Computed values

Formula & Symmetry & Functional & Result \\
\hline
Ca2CoNbO6 & P21/m & r2SCAN+U & effective electron mass in the c direction 18 mₑ; electron effective mass perpendicular to the bc plane 20 mₑ; electron m* (∥ b) 26 mₑ \\
cubic Cs$_{2}$AgScF$_{6}$ & No. 225 & DFT (r2SCAN) & heat of formation -3.21 eV per atom \\
Sr5Rh2Bi & I4/mcm & DFT (r2SCAN) & bare plasma frequency ω$_{pl}$ 2.09 eV; Fermi-surface rms average of v$_{F}$ 3.38 ×10⁵ m/s; electrical resistivity times electron MFP 40.6 ×10⁻¹⁶ Ω m²; minimum plasma energy ħω_p 1.91 eV; ω$_{p}$,max 2.18 eV; best-axis ρλ 36.0 ×10⁻¹⁶ Ω m² \\
orthorhombic TiGeO$_{4}$ & No. 65 & DFT (r2SCAN) & O 2p PDOS per atom integrated over occupied states 4.9; occupied O 2p band center relative to the valence band maximum -3.08 eV \\
MgAg2Au & P4/mmm & DFT (r2SCAN) & mean Bader charge on magnesium atoms 1.60 e; mean Bader charge on silver atoms -0.30 e; mean Bader charge on gold atoms -1.01 e \\
rhombohedral Li$_{3}$CaReN$_{3}$ & No. 148 & r2SCAN shifted to the HSE06 gap & calculated excess of the optical onset over the energy gap 0.12 eV; direct-transition absorption onset at α = 10 × 10⁴ cm⁻¹ 2.06 eV; α at 589 nm (direct transitions only) 11 per μm; limiting efficiency of a 0.5-micrometre-thick solar cell based on the direct absorption spectrum 22.0 % \\
tetragonal YbPb & No. 123 & DFT (r2SCAN) & bulk modulus B$_{0}$ 46 GPa \\
monoclinic C$_{14}$H$_{12}$Cl$_{2}$N$_{2}$ & No. 14 & hybrid DFT (HSE06) & calculated VBM–CBM gap 2.93 eV \\
tetragonal Hf$_{4}$MnRu$_{5}$ & No. 123 & DFT (r2SCAN) & DOS at the Fermi level (SOC included) 0.38 per eV per atom; cohesive energy with SOC 6.49 eV per atom \\
cubic Ti$_{6}$AuGa & No. 200 & DFT (r2SCAN) & Ti 3d contribution to N(E$_{F}$) in states per eV per Ti atom 1.16; Au 5d contribution to N(E$_{F}$) in states per eV per Au atom 0.088; Ga 4s contribution to N(E$_{F}$) in states per eV per Ga atom 0.023; Ga 4p contribution to N(E$_{F}$) in states per eV per Ga atom 0.19 \\
MgNiTi2O6 & R3 & r2SCAN+U & effective mass of holes in the a–b plane 8.1 mₑ; c-axis hole mass m$_{h}$,c 11 mₑ \\
monoclinic Mg$_{2}$Ni$_{2}$In$_{3}$ & No. 12 & DFT (r2SCAN) & magnitude of the Ni quadrupole coupling constant 6.97 MHz; highest Ni NQR frequency 3.49 MHz \\
KNpVCl6 & P-31c & r2SCAN+U & heat of formation -2.10 eV per atom \\
EuMgSi & Pnma & DFT (r2SCAN) & elastic modulus c$_{44}$ 49.0 GPa; elastic modulus c$_{55}$ 35.3 GPa; elastic modulus c$_{66}$ 50.4 GPa \\
monoclinic Cu$_{2}$ZrSeS$_{2}$ & No. 12 & DFT (r2SCAN) & electron effective mass 0.85 mₑ \\
cubic Zr$_{6}$Pt$_{7}$Al$_{16}$ & No. 225 & DFT (r2SCAN) & average Bader volume of Zr 16.3 Å³; average Bader volume of Pt 34.9 Å³; average Bader volume of Al 8.1 Å³ \\
hexagonal NbCrGaC & No. 187 & DFT (r2SCAN) & magnitude of the Cr quadrupole coupling constant 3.87 MHz; highest Cr NQR frequency 1.93 MHz; C-site V$_{zz}$ 0.30 ×10²¹ V/m²; EFG asymmetry parameter η at the C site 0.00 \\
rhombohedral CaCdAsH & No. 166 & DFT (r2SCAN) & average Bader volume of Ca 14.4 Å³; average Bader volume of Cd 22.1 Å³; average Bader volume of As 32.9 Å³; average Bader volume of H 10.9 Å³ \\
rhombohedral SrLaTe$_{2}$ & No. 166 & r2SCAN+rVV10 & ρλ along the worst axis 29.1 ×10⁻¹⁶ Ω m² \\
monoclinic CsOH·3H$_{2}$O & No. 14 & r2SCAN+rVV10 & Cs-site V$_{zz}$ 5.44 ×10²¹ V/m²; EFG asymmetry parameter η at the Cs site 0.45; magnitude of the Cs quadrupole coupling constant 0.451 MHz; highest Cs NQR frequency 0.095 MHz \\
tetragonal Sr$_{3}$MnTiO$_{7}$ & No. 107 & r2SCAN+U & rate of change of the band gap with pressure 27.7 meV/GPa; calculated hydrostatic deformation potential of the gap (dE_g/dlnV) -4.23 eV; calculated dE_g^dir/d ln V -4.23 eV; logarithmic volume derivative of the magnetic moment 0.45; bulk modulus −V(∂P/∂V) 153 GPa \\
monoclinic Ag$_{3}$ZnF$_{7}$ & No. 8 & DFT (r2SCAN) & elastic modulus c$_{11}$ 72.7 GPa; elastic modulus c$_{12}$ 61.9 GPa; elastic modulus c$_{13}$ 38.5 GPa; elastic modulus c$_{22}$ 124 GPa; elastic modulus c$_{23}$ 67.1 GPa; elastic modulus c$_{33}$ 81.7 GPa \\
tetragonal Pt$_{3}$CuZn$_{2}$ & No. 123 & DFT (r2SCAN) & CIELAB lightness L* 80; CIELAB a* (+ red, − green) 0.00; color parameter b* 2; chroma C* 2 \\
Ba2Ir2In3Sn & Cm & DFT (r2SCAN) & CIELAB lightness L* 74; CIELAB a* (+ red, − green) 3; color parameter b* 3; chroma C* 5 \\